DFT results

Compound, Space group, System, Functional, Density [g/cm³], Cohesive energy [eV/atom]
Rb2GeCl4, "Pnma, no. 62", no spin, r2SCAN+rVV10, 3.04, 3.33